Calculated properties

harmonic transition-state theory on RPBE//rev-vdW-DF2 predicts that the dissociation of adsorbed cyclo[CH(O)CHCHCHCHCH] into adsorbed C6H6 and O on the Rh(100) surface has a log10 of the forward rate constant in s⁻¹ (200 °C) of 9.6, a log10 of the forward rate constant in s⁻¹ (300 °C) of 10.2, a log10 of the forward rate constant in s⁻¹ (400 °C) of 10.7 and a log10 of the backward rate constant in s⁻¹ (300 °C, per site at unit coverages) of -1.4.

harmonic transition-state theory on rev-vdW-DF2 gives the reaction Ru(CH2CHCHCH2)(CO)3* → Ru(CH2CHCHCH)(CO)3* + H* on Ru(0001) precovered with 10.1 H per nm² (1.59 nm² cell) (remark: this method missed its lab check on clean surfaces' barriers; a ligand is bound by another atom than usual; the search may have missed a lower arrangement of the layer; may be too fast, as any rise to the separated fragments isn't counted) a log10 of the forward rate constant in s⁻¹ (200 °C) of 8.2, a log10 of the forward rate constant in s⁻¹ (300 °C) of 9.1 and a log10 of the forward rate constant in s⁻¹ (400 °C) of 9.7.

harmonic transition-state theory on rev-vdW-DF2 gives the elementary step cyclo[C(CH)CCCHCH(O)]* + O* -> cyclo[C(CH)CCCCH(O)]* + OH* on the Ir(100) surface (remark: this method missed its lab check on barriers) a log10 of the forward rate constant in s⁻¹ (200 °C, per site at unit coverages) of -1.6, a log10 of the forward rate constant in s⁻¹ (300 °C, per site at unit coverages) of 0.9, a log10 of the forward rate constant in s⁻¹ (400 °C, per site at unit coverages) of 2.7 and a log10 of the backward rate constant in s⁻¹ (300 °C, per site at unit coverages) of 4.2.